Calculations on Ba2BiTaO6 (R-3) (at 2 GPa) with DD-RSH-CAM yield a lowest photon energy hν with α ≥ 10 μm⁻¹ of 4.688 eV, a power reflection coefficient at 589 nm of 13.87 %, a real part of the complex refractive index at 589 nm of 2.187, a k at 589 nm of 0.000, a real part of the complex refractive index at 193 nm of 3.030 and a k at 193 nm of 0.988.
With DFT (PBEsol), we obtain for Cu2AlBS4 (P1) a lowest photon energy hν with α ≥ 10 μm⁻¹ of 2.302 eV, a power reflection coefficient at 589 nm of 29.29 %, a real part of the complex refractive index at 589 nm of 3.330, a k at 589 nm of 0.293, a real part of the complex refractive index at 193 nm of 2.416 and a k at 193 nm of 1.964.
With mBJ, we obtain for PdGeS (Pca2_1) (+1.5% equibiaxial strain in (010), other strain components zero) a lowest photon energy hν with α ≥ 10 μm⁻¹ of 1.009 eV, a power reflection coefficient at 589 nm of 52.79 %, a real part of the complex refractive index at 589 nm of 4.765, a k at 589 nm of 2.672, a real part of the complex refractive index at 193 nm of 1.390 and a k at 193 nm of 1.673.
With rSCAN, we obtain for LiBSe2 (I-42d) (uniaxial strain ∥ [001]: -1%) a lowest photon energy hν with α ≥ 10 μm⁻¹ of 4.155 eV, a power reflection coefficient at 589 nm of 20.04 %, a real part of the complex refractive index at 589 nm of 2.621, a k at 589 nm of 0.000, a real part of the complex refractive index at 193 nm of 2.554 and a k at 193 nm of 2.504.
Calculations on tetragonal WO3 (P4/ncc) (+1.5% uniaxial strain along [001]) with r2SCAN meta-GGA yield a lowest photon energy hν with α ≥ 10 μm⁻¹ of 2.298 eV, a real part of the complex refractive index at 589 nm of 2.969, a k at 589 nm of 0.147, a real part of the complex refractive index at 193 nm of 1.289 and a k at 193 nm of 1.096. When unstrained WO3 (P21/c) is measured, the refractive index is 2.5 (single crystal, 298 K, mean of principal indices, modified Chaulnes method).
With GW (G₀W₀@r²SCAN), we obtain for CsAgCdSe2 (I-4m2) a lowest photon energy hν with α ≥ 10 μm⁻¹ of 3.079 eV, a power reflection coefficient at 589 nm of 20.14 %, a real part of the complex refractive index at 589 nm of 2.616, a k at 589 nm of 0.165, a real part of the complex refractive index at 193 nm of 2.480 and a k at 193 nm of 1.291.
With DFT (PBEsol), we obtain for ZrTeF2 (Pmmn) (on the lattice of ThTeF2) a lowest photon energy hν with α ≥ 10 μm⁻¹ of 1.211 eV, a power reflection coefficient at 589 nm of 42.62 %, a real part of the complex refractive index at 589 nm of 3.162, a k at 589 nm of 2.172, a real part of the complex refractive index at 193 nm of 1.790 and a k at 193 nm of 0.950.
Calculations on AgAlGeS4 (I-4) with DFT (PBEsol) (remark: doubtful: it relaxed to a cell whose proportions differ from the given one's by over 8%) yield a lowest photon energy hν with α ≥ 10 μm⁻¹ of 2.560 eV, a power reflection coefficient at 589 nm of 24.58 %, a real part of the complex refractive index at 589 nm of 2.966, a k at 589 nm of 0.001, a real part of the complex refractive index at 193 nm of 2.297 and a k at 193 nm of 1.742.
Calculations on In4Al2Sb3As3 (P-4m2) with HSE06 hybrid DFT yield a lowest photon energy hν with α ≥ 10 μm⁻¹ of 1.968 eV, a power reflection coefficient at 589 nm of 36.27 %, a real part of the complex refractive index at 589 nm of 3.915, a real part of the complex refractive index at 193 nm of 1.024 and a k at 193 nm of 2.448.
With TPSSh, we obtain for Fr2KScCl6 (Fm-3m) a lowest photon energy hν with α ≥ 10 μm⁻¹ of 5.488 eV, a power reflection coefficient at 589 nm of 6.901 %, a real part of the complex refractive index at 589 nm of 1.713, a k at 589 nm of 0.000, a real part of the complex refractive index at 193 nm of 1.617 and a k at 193 nm of 0.007.
With r2SCAN meta-GGA, we obtain for chalcopyrite CdGeP2 (I-42d) (+2.4% biaxial strain in the (110) plane, other dimensions held) a lowest photon energy hν with α ≥ 10 μm⁻¹ of 1.907 eV, a power reflection coefficient at 589 nm of 42.38 %, a real part of the complex refractive index at 589 nm of 4.378, a k at 589 nm of 1.212, a real part of the complex refractive index at 193 nm of 1.463 and a k at 193 nm of 2.371. In experiments on unstrained CdGeP2 (chalcopyrite, I-42d), the refractive index is 3.15 (at 10600 nm).
Calculations on Cd3Ga3Si2SbO14 (P321) with evGW@r²SCAN yield a lowest photon energy hν with α ≥ 10 μm⁻¹ of 5.980 eV, a power reflection coefficient at 589 nm of 7.350 %, a real part of the complex refractive index at 589 nm of 1.744, a k at 589 nm of 0.000, a real part of the complex refractive index at 193 nm of 2.009 and a k at 193 nm of 0.220.
Calculations on MgAg2GeSe4 (P1) with DFT (PBEsol) yield a lowest photon energy hν with α ≥ 10 μm⁻¹ of 1.276 eV, a power reflection coefficient at 589 nm of 24.80 %, a real part of the complex refractive index at 589 nm of 2.816, a k at 589 nm of 0.645, a real part of the complex refractive index at 193 nm of 1.917 and a k at 193 nm of 1.947.
Calculations on Sr3GeO (Pnma) (at 6 GPa) with HSE06 hybrid DFT (remark: doubtful: the k-mesh, or the interpolation on it, may be too coarse) yield a lowest photon energy hν with α ≥ 10 μm⁻¹ of 1.080 eV, a power reflection coefficient at 589 nm of 33.42 %, a real part of the complex refractive index at 589 nm of 3.432 and a k at 589 nm of 0.989.
Calculations on SrPb2Te3 (P-3m1) (in the SrCa2Te3 lattice) with r2SCAN meta-GGA yield a lowest photon energy hν with α ≥ 10 μm⁻¹ of 2.178 eV, a power reflection coefficient at 589 nm of 43.40 %, a real part of the complex refractive index at 589 nm of 4.840, a k at 589 nm of 0.313, a real part of the complex refractive index at 193 nm of 0.887 and a k at 193 nm of 1.464.
Calculations on La3Cu3Sb4 (I-43d) ((110) plane strained biaxially by -1.5%) with r2SCAN meta-GGA yield a lowest photon energy hν with α ≥ 10 μm⁻¹ of 1.276 eV, a power reflection coefficient at 589 nm of 50.14 %, a real part of the complex refractive index at 589 nm of 4.320, a k at 589 nm of 2.521, a real part of the complex refractive index at 193 nm of 1.211 and a k at 193 nm of 2.203.
With r2SCAN meta-GGA, we obtain for Ca2Si3O8 (C2/m) a lowest photon energy hν with α ≥ 10 μm⁻¹ of 6.812 eV, a power reflection coefficient at 589 nm of 7.697 %, a real part of the complex refractive index at 589 nm of 1.768, a k at 589 nm of 0.000, a real part of the complex refractive index at 193 nm of 2.051 and a k at 193 nm of 0.095.
Calculations on CaGeP2O8 (C2/c) with HSE06 hybrid DFT yield a lowest photon energy hν with α ≥ 10 μm⁻¹ of 7.405 eV, a power reflection coefficient at 589 nm of 6.743 %, a real part of the complex refractive index at 589 nm of 1.702, a k at 589 nm of 0.000, a real part of the complex refractive index at 193 nm of 1.916 and a k at 193 nm of 0.000.
With DFT (PBEsol), we obtain for Ag2InGaGeO6 (C2) a lowest photon energy hν with α ≥ 10 μm⁻¹ of 3.504 eV, a power reflection coefficient at 589 nm of 15.59 %, a real part of the complex refractive index at 589 nm of 2.305, a k at 589 nm of 0.015, a real part of the complex refractive index at 193 nm of 1.709 and a k at 193 nm of 1.025.
With HSE06 hybrid DFT, we obtain for SnZrTi2O8 (P422) a lowest photon energy hν with α ≥ 10 μm⁻¹ of 4.758 eV, a power reflection coefficient at 589 nm of 16.38 %, a real part of the complex refractive index at 589 nm of 2.360, a k at 589 nm of 0.000, a real part of the complex refractive index at 193 nm of 2.895 and a k at 193 nm of 1.080.
Calculations on Hg4Se3S (Pm) with DFT-LDA yield a lowest photon energy hν with α ≥ 10 μm⁻¹ of 2.122 eV, a real part of the complex refractive index at 589 nm of 3.978, a k at 589 nm of 0.443, a real part of the complex refractive index at 193 nm of 0.937 and a k at 193 nm of 1.791.
Calculations on Be4CdTe5 (I-4m2) with r2SCAN meta-GGA yield a lowest photon energy hν with α ≥ 10 μm⁻¹ of 3.124 eV, a power reflection coefficient at 589 nm of 23.93 %, a real part of the complex refractive index at 589 nm of 2.915, a k at 589 nm of 0.000, a real part of the complex refractive index at 193 nm of 1.722 and a k at 193 nm of 2.904.
Calculations on Ga2AlN2P (Imm2) (+1% equibiaxial strain in (010), other strain components zero) with r2SCAN meta-GGA yield a lowest photon energy hν with α ≥ 10 μm⁻¹ of 3.285 eV, a power reflection coefficient at 589 nm of 23.35 %, a real part of the complex refractive index at 589 nm of 2.868, a k at 589 nm of 0.082, a real part of the complex refractive index at 193 nm of 2.657 and a k at 193 nm of 1.903.
Calculations on Sc2CdGeO5 (P3m1) (on the lattice of Sc2ZnGeO5) with HSE06 hybrid DFT yield a lowest photon energy hν with α ≥ 10 μm⁻¹ of 3.242 eV, a power reflection coefficient at 589 nm of 17.84 %, a real part of the complex refractive index at 589 nm of 2.463, a k at 589 nm of 0.000, a real part of the complex refractive index at 193 nm of 2.820 and a k at 193 nm of 1.418.